formula & symmetry & method & binding energy of the lowest Q = 0 exciton [eV] & spectral position of the lowest-energy bright exciton [eV] & n_BSE(589 nm) \\
\hline
BiPO4 & Cmcm, No. 63 & G0W0+BSE & 0.684 & 4.892 & 2.122 \\
MgB2GeO6 & R-3, No. 148 & G0W0+BSE & 0.874 & 6.857 & 1.802 \\